{"formula": "AlMgNOF6", "sg": "Ima2", "xc": "BSE on r2SCAN", "O K-edge XLD [Mb]": 13.72, "redshift of the first oxygen K-edge peak from the conduction band onset by the Bethe-Salpeter equation [eV]": 7.6}
{"formula": "Ca2O2F2", "sg": "C2/c", "xc": "BSE on r2SCAN", "O K-edge XLD [Mb]": 10.17, "redshift of the first oxygen K-edge peak from the conduction band onset by the Bethe-Salpeter equation [eV]": 5.5}
{"formula": "CsNaY3(O2)F9", "sg": "P1", "xc": "BSE on r2SCAN", "O K-edge XLD [Mb]": 17.81, "redshift of the first oxygen K-edge peak from the conduction band onset by the Bethe-Salpeter equation [eV]": 6.2}
{"formula": "OF8S", "sg": "P-1", "xc": "BSE on r2SCAN", "O K-edge XLD [Mb]": 24.15, "redshift of the first oxygen K-edge peak from the conduction band onset by the Bethe-Salpeter equation [eV]": 9.3}